Computed values

Crystal; Case; Functional; Remark; Shortest bond length N-Si [Å]; Longest bond length N-Si [Å]; Bond length N-Si (to the adsorbate) [Å]
clean β-Si3N4(0001) surface; "surface N atom (bonded to 2 Si, and to Si of the adsorbate; 0.2 Å below the adsorbate-free surface's top heavy atom) beside reacted SiH2(NHtBu)2 (split into C8H19N2Si (on N and Si), H (on Si) and 2 × H (on N)), 0.67 nm⁻² coverage"; r²SCAN+rVV10; "the surface is metastable, as it has a lower form; other products may be lower"; 1.74; 1.77; 1.88